{"compound": "tetragonal LaVO4", "space_group": "I41/amd", "system": "Sr substituting for La, 1 in 6", "method": "r2SCAN", "substitution energy [eV]": 4.59}
{"compound": "AgAlSSe", "space_group": "I212121", "system": "Ga substituting for Al, 1 in 8", "method": "r2SCAN", "substitution energy [eV]": 0.97}
{"compound": "Sc₄AsSb₃", "space_group": "Cmmm", "system": "germanium dopant on an arsenic site, 1 of 4 replaced", "method": "HSE06", "remark": "doubtful: it includes the strain energy of another functional's geometry", "substitution energy [eV]": 1.70}
{"compound": "rock-salt zirconium(IV) carbide", "system": "manganese dopant on a zirconium site, 1 of 16 replaced", "method": "r2SCAN+rVV10", "remark": "doubtful: it includes the strain energy of another functional's geometry", "substitution energy [eV]": 3.80}
{"compound": "intermetallic AgIn", "space_group": "P6/mmm", "system": "gold dopant on a silver site, 1 of 18 replaced", "method": "r2SCAN", "substitution energy [eV]": -0.40}
{"compound": "T′-lanthanum copper oxide", "system": "rhodium dopant on a copper site, 1 of 5 replaced", "method": "HSE06", "remark": "doubtful: it includes the strain energy of another functional's geometry", "substitution energy [eV]": -1.43}
{"compound": "intermetallic Y₂Pd₂In", "space_group": "P4/mbm", "system": "nickel dopant on a palladium site, 1 of 12 replaced", "method": "r2SCAN+rVV10", "substitution energy [eV]": 1.11}
{"compound": "Y₃ScO₆ (yttrium scandium oxide)", "space_group": "R3̄", "system": "zinc dopant on a scandium site (site 1 of 2), 1 of 4 replaced", "method": "r2SCAN+D3(BJ)", "substitution energy [eV]": 7.77}
{"compound": "diindium selenide", "space_group": "C2/m", "system": "lead dopant on an indium site (next to 4 In and 2 Se), 1 of 16 replaced", "method": "PBEsol", "substitution energy [eV]": 0.32}
{"compound": "Pd2Si", "space_group": "P31m", "system": "Cd substituting for Pd (11-fold site), 1 in 18", "method": "r2SCAN+rVV10", "substitution energy [eV]": 1.15}
{"compound": "BaZn₆Si₂ (barium zinc silicide)", "space_group": "P4/mmm", "system": "mercury dopant on a zinc site (12-fold site), 1 of 24 replaced", "method": "optPBE-vdW", "remark": "doubtful: it includes the strain energy of another functional's geometry", "substitution energy [eV]": 0.18}
{"compound": "Heusler InPd₂Sc", "system": "platinum dopant on a palladium site, 1 of 16 replaced", "method": "optB88-vdW", "remark": "doubtful: it includes the strain energy of another functional's geometry", "substitution energy [eV]": -0.33}